Computed values

Task: estimate the r2SCAN+rVV10 and r2SCAN result for ordered SnSe1.5S0.5 (space group No. 6).
Answer: elastic constant (C44) 42.4 GPa, elastic constant (C55) 9.0 GPa, elastic constant (C66) 9.0 GPa, elastic constant (C15) 0.0 GPa, elastic constant (C25) -0.9 GPa and elastic constant (C35) 1.1 GPa

Task: estimate the r2SCAN+rVV10 and r2SCAN result for MgBe2Te3 (space group Cc).
Answer: elastic constant (C11) 93.8 GPa, elastic constant (C12) 36.5 GPa, elastic constant (C13) 26.3 GPa, elastic constant (C22) 95.7 GPa, elastic constant (C23) 28.7 GPa and elastic constant (C33) 94.3 GPa